Simulation summary

According to HSEsol, orthorhombic perovskite FeO3Sm (remark: in its own antiferromagnetic order; 4f moments left out) has a net magnetic moment μ of 0.00 μ_B/atom. As measured, it has a saturation moment per atom of 0.0082 μB (orthoferrite, in a saturating field, weak ferromagnetic moment of canted antiferromagnet).
At the r²SCAN+rVV10 level, rhodochrosite (CMnO3) (remark: in its own antiferromagnetic order) shows a net magnetic moment μ of 0.00 μ_B/atom.
At the PBE+D3 level, perovskite F3KNi (remark: in its own antiferromagnetic order) shows a net magnetic moment μ of 0.00 μ_B/atom.
According to revPBE, C14 Cr2Ti (P63/mmc, #194) has a net magnetic moment μ of 0.00 μ_B/atom.
At the PBE+U level, rhombohedral CrO6Sc3 (R-3, #148) shows a net magnetic moment μ of 0.30 μ_B/atom.
At the vdW-DF3-opt2 level, C15 LaRu2 shows a net magnetic moment μ of 0.00 μ_B/atom.
At the vdW-DF-cx level, C14 HfMn2 (P63/mmc) shows a net magnetic moment μ of 0.33 μ_B/atom.
According to r²SCAN, antiperovskite CMgNi3 has a net magnetic moment μ of 0.10 μ_B/atom.